Within r²SCAN+rVV10, tetragonal P42/nmc ZrO₂ with Y substituting 12.5% of the cation sites and charge-compensating vacancies on 3.12% of the O sites (clamped to the polar phase's (001) plane at -2% biaxial strain, in its own lowest orientation, one quasi-random Zr28Y4O62 cell) is found to have an effective coordination number around Y of 7.8, a mean interatomic distance from Y to its bonded neighbors of 2.322 angstrom, an effective coordination number around Zr of 6.8, a mean interatomic distance from Zr to its bonded neighbors of 2.151 angstrom, an effective coordination number around O of 3.5 and a mean interatomic distance from O to its bonded neighbors of 2.168 angstrom.
yttrium and tungsten co-doped ZrO₂, antipolar orthorhombic phase (Pbca), at 12.5% and 6.25% of cation sites, respectively (stress-free, one quasi-random Zr26Y4W2O64 cell) was studied in r²SCAN+rVV10, where its effective coordination number around Y equals 6.9, its mean interatomic distance from Y to its bonded neighbors equals 2.269 angstrom, its effective coordination number around Zr equals 6.7, its mean interatomic distance from Zr to its bonded neighbors equals 2.147 angstrom, its effective coordination number around W equals 6.1 and its mean interatomic distance from W to its bonded neighbors equals 1.960 angstrom.
Within r²SCAN+rVV10, tetragonal (P42/nmc) Hf0.5Zr0.5O2 with Y on 6.25% of the cation sites and H on 3.12% of the anion sites (stress-free, one quasi-random Hf15Zr15Y2O62H2 cell) is found to have an effective coordination number around Y of 7.6, a mean interatomic distance from Y to its bonded neighbors of 2.294 angstrom, an effective coordination number around Hf of 6.4, a mean interatomic distance from Hf to its bonded neighbors of 2.131 angstrom, an effective coordination number around Zr of 6.9 and a mean interatomic distance from Zr to its bonded neighbors of 2.157 angstrom.
Within r²SCAN+rVV10, Y/H co-doped HfO₂ (antipolar o-phase, Pbca, 6.25% Y on cation sites, 3.12% H on anion sites) (stress-free, one quasi-random Hf30Y2O62H2 cell) is found to have an effective coordination number around Y of 6.9, a mean interatomic distance from Y to its bonded neighbors of 2.250 angstrom, an effective coordination number around Hf of 6.8, a mean interatomic distance from Hf to its bonded neighbors of 2.132 angstrom, an effective coordination number around O of 3.4 and a mean interatomic distance from O to its bonded neighbors of 2.135 angstrom.
Within r²SCAN+rVV10, the polar Pca2₁ phase of Hf₀.₅Zr₀.₅O₂ with 12.5 cat.% Y and compensating vacancies on 3.12% of O sites (clamped to the polar phase's (001) plane at 0% biaxial strain, in its own lowest orientation, one quasi-random Hf14Zr14Y4O62 cell) is found to have an effective coordination number around Y of 6.8, a mean interatomic distance from Y to its bonded neighbors of 2.287 angstrom, an effective coordination number around Hf of 6.5, a mean interatomic distance from Hf to its bonded neighbors of 2.121 angstrom, an effective coordination number around Zr of 6.6 and a mean interatomic distance from Zr to its bonded neighbors of 2.143 angstrom.